Simulation summary

| formula | system | functional | remark | result |
|---|---|---|---|---|
| Ru on the Sc site at the Σ11 (113)[1-10] symmetric tilt grain boundary in L1_2 Al3Sc | solute coverage of one atom per 1.11 nm² | PBEsol | not checked against measurements | Rice-Wang ΔW_sep per solute, most favorable free-surface site on either side of the fracture (< 0 embrittling) -0.04 eV |
| Mn substituting for Ti at the coincidence interface of C54 TiSi2(001) with Ti-terminated TiN(111) | 1 solute atom/1.38 nm², supercell matching 7:19 surface cells, rotation θ = 4.2°, ε(TiN) = -3.1%, -3.6%, with a < b < c | PBEsol | the same calculation in r2SCAN missed its lab check; an idealized interface, with no sites tried inside the TiN; the host has moments that may be an artifact; the interface was relaxed in a higher electronic state; the conductor would break within itself first | Rice-Wang change in work of separation per solute atom, solute on the TiSi2 fracture surface (negative if embrittling) 0.03 eV |
| copper at the coincidence-lattice interface between the (111) face of Rh and the (001) face of TiN | one solute atom per 1.00 nm², with TiN strained 2.4% and -0.8% to fit a 16:11 surface-cell match at 4.3° rotation | r2SCAN | this method missed its lab check; an idealized interface, with no sites tried inside the TiN; the host has moments that may be an artifact; may not be fully relaxed | Rice-Wang change in work of separation per solute atom, solute on the TiN fracture surface (negative if embrittling) 2.16 eV; change in interfacial work of separation ΔW_sep per area, solute on the TiN side after fracture 0.35 J m⁻² |
| Mn occupying Si sites at the coincidence-lattice interface of tetragonal WSi2(110) against Ti-terminated TiN(111) | one solute atom per 0.71 nm², with TiN strained 1.2% and 0.4% to fit a 4:9 surface-cell match at 0.2° rotation | RPBE | the same calculation in r2SCAN missed its lab check; an idealized interface, with no sites tried inside the TiN; the conductor would break within itself first | Rice-Wang change in work of separation per solute atom, solute on the WSi2 fracture surface (negative if embrittling) -1.03 eV |
| interstitial carbon at the coincidence boundary between NiAl(110) and the O-terminated (0001) surface of α-quartz SiO2 | one solute atom per 1.74 nm², with SiO2 strained 2.9% and 0.8% to fit a 15:8 surface-cell match at 30° rotation | RPBE | the same calculation in r2SCAN missed its lab check; an idealized interface, with no sites tried inside the SiO2; the partner has distorted; the fracture surfaces are metastable; the conductor would break within itself first; the bare oxygen-rich face may have a lower form | Rice-Wang change in work of separation per solute atom, solute on the NiAl fracture surface (negative if embrittling) -0.38 eV |
| Zn at the fcc Cu Σ27(115)[1-10] symmetric tilt grain boundary | solute coverage of one atom per 1.00 nm² | r2SCAN | only its sign was checked against measurements | Rice-Wang ΔW_sep per solute, most favorable free-surface site on either side of the fracture (< 0 embrittling) -0.23 eV; solute-induced change in work of separation, with the solute at its most stable site on either fracture surface -0.04 J m⁻² |
| Cu substituting for Mo at the coincidence interface of tetragonal MoSi2(110) with bcc Ta(110) | interfacial solute density of one atom per 1.06 nm², 3:7 surface cells in coincidence at 24.7°, tantalum layer strained by 1.4% and -3.1% | RPBE | the same calculation in r2SCAN missed its lab check; an idealized interface, with no sites tried inside the Ta; the conductor would break within itself first | Rice-Wang change in work of separation per solute atom, solute on the MoSi2 fracture surface (negative if embrittling) -1.27 eV |
| Sn at the Σ5 (310)/[001] symmetric tilt GB in body-centred cubic W | solute coverage of one atom per 0.79 nm² | r2SCAN | only its sign was checked against measurements | Rice-Wang ΔW_sep per solute, most favorable free-surface site on either side of the fracture (< 0 embrittling) -2.99 eV; solute-induced change in work of separation, with the solute at its most stable site on either fracture surface -0.60 J m⁻² |